InSnTe2 [R-3m, no. 166] / r2SCAN+rVV10 / In 5s orbital occupancy per atom 1.5 / occupied In 5s band center relative to the Fermi level -4.60 eV / In 5p orbital occupancy per atom 1.6 / Sn 5s orbital occupancy per atom 1.8 / occupied Sn 5s band center relative to the Fermi level -6.35 eV / Sn 5p orbital occupancy per atom 2.0